Compound  Symmetry  Case  Functional  Remark  Result
hafnium niobium titanium carbide HfNbTi2C4  Cm  (010) surface plane, 4.7 Å film  GGA-PBEsol  -  density of states within about 0.2 eV of the Fermi energy 0.467 states/eV per atom
Sr-Al compound SrAl  R-3m  (11-20) surface plane, 6.7 Å film  GGA-PBEsol  -  density of states within about 0.2 eV of the Fermi energy 0.884 states/eV per atom
Au-In-Bi compound Au2In2Bi  Cmc21  (100) surface plane, 6.4 Å film  HISS  doubtful  density of states within about 0.2 eV of the Fermi energy 0.236 states/eV per atom
Ba-Ir-Sn compound BaIr2Sn2  P4/nmm  (100) surface plane, 4.5 Å film  r²SCAN+D3(BJ)-ATM  -  density of states within about 0.2 eV of the Fermi energy 0.519 states/eV per atom
La-Ag-In compound La4AgIn  P4/mmm  (110) surface plane, 11.1 Å film  r²SCAN+D3(BJ)-ATM  -  density of states within about 0.2 eV of the Fermi energy 1.120 states/eV per atom
zirconium titanium arsenide ZrTiAs  I4/mmm  (100) surface plane, 3.7 Å film  HISS  -  density of states within about 0.2 eV of the Fermi energy 0.861 states/eV per atom
AlB2-type ScZn2  -  -  r²SCAN+rVV10  -  density of states within about 0.2 eV of the Fermi energy 0.595 states/eV per atom; average band velocity magnitude at EF 5.324 10⁵ m/s
PtAl  -  (110) film, about 9 Å thick  DFT-LDA  -  density of states within about 0.2 eV of the Fermi energy 0.394 states/eV per atom
RuI3  R-3  sheet, 1 layer  optB88-vdW  -  density of states within about 0.2 eV of the Fermi energy 1.615 states/eV per atom
Pt-Cu compound Pt2Cu  Cmcm  (001) surface plane, 3.9 Å film  r²SCAN+SOC  -  density of states within about 0.2 eV of the Fermi energy 1.070 states/eV per atom
palladium zinc silicide Pd6ZnSi  I4/mmm  (100) surface plane, 10.1 Å film  GGA-PBEsol  doubtful  density of states within about 0.2 eV of the Fermi energy 0.567 states/eV per atom
In1 S2 Te1  R-3m  -  OFR2  -  density of states within about 0.2 eV of the Fermi energy 0.347 states/eV per atom; average band velocity magnitude at EF 5.329 10⁵ m/s
Co3Cu4  R3m  (11-20) surface, 6.2 Å film  r²SCAN+rVV10  -  density of states within about 0.2 eV of the Fermi energy 0.525 states/eV per atom; degree of spin polarisation around EF -43.26 %; highest spin magnetic moment among all atomic sites 2.119 μB
PtPdSi2  P21/m  (010) surface, 3.6 Å film  r²SCAN  -  density of states within about 0.2 eV of the Fermi energy 0.611 states/eV per atom
Ir3Zn2Ga  Cmmm  (010) surface, 12.7 Å film  DFT-LDA  -  density of states within about 0.2 eV of the Fermi energy 0.756 states/eV per atom
Nb-Mo-Pt compound NbMoPt4  Pmmm  (110) surface plane, 9.1 Å film  GGA-PBEsol  -  density of states within about 0.2 eV of the Fermi energy 0.798 states/eV per atom